A neutral vacancy on the selenium sublattice (VSe) (next to 1 Ag) in CaLaAgSe3 (space group P21/m, No. 11) (24-atom supercell, elemental reference states) was studied in SCAN+rVV10 (remark: doubtful: it includes the strain energy of another functional's geometry), where its E_f equals 3.5 eV.
Within r²SCAN, a neutral Ti-on-Ta antisite (site 3 of 4) in Ti3Ta4NbC4 (space group P3m1) (48-atom cell, from the pure elements) is found to have an E_f of -0.1 eV.
Within mBEEF, a neutral Al vacancy (site 1 of 3) in In4Al3Sb7 (space group Cm) (42-atom cell, from the pure elements) (remark: doubtful: it includes the strain energy of another functional's geometry) is found to have an E_f of 3.0 eV.
A neutral magnesium interstitial (Mg_i) in Mg3MoO6 (space group R-3, No. 148) (40-atom supercell, elemental reference states) was studied in mBEEF (remark: doubtful: it includes the strain energy of another functional's geometry), where its E_f equals -0.7 eV.
A neutral vacancy on the hafnium sublattice (VHf) (6-fold site) in ScHf5Si4 (space group P4/m, No. 83) (40-atom supercell, elemental reference states) was studied in mBEEF (remark: doubtful: it includes the strain energy of another functional's geometry), where its E_f equals 3.5 eV.
A neutral vacancy on the palladium sublattice (VPd) in Sc5PtPd2 (space group Fmmm, No. 69) (32-atom supercell, elemental reference states) was studied in r²SCAN, where its E_f equals 2.0 eV.
A neutral vacancy on the vanadium sublattice (v_V) (site 2 of 2) in monoclinic V6C5 (space group C2/m, No. 12) (supercell of 33 atoms, under vanadium-rich conditions) was studied in PET-OMAD-S (machine-learned potential), where its E_f equals 4.4 eV.
Within r²SCAN, a neutral Sb vacancy (site 3 of 4) in Ga5Al2Sb7 (space group P1) (28-atom cell, from the pure elements) (remark: doubtful: it includes the strain energy of another functional's geometry) is found to have an E_f of 3.5 eV.